Computed values

Re at the Σ5 (310)[001] symmetric tilt grain boundary in bcc W, most stable site, one solute atom per 0.79 nm²
functional: r²SCAN
solute-to-nearest-W distance for the Re solute: 2.55 Å
Bader partial charge of the Re impurity atom: -0.64 e
atomic volume of the Re solute (Voronoi): 16.6 Å^3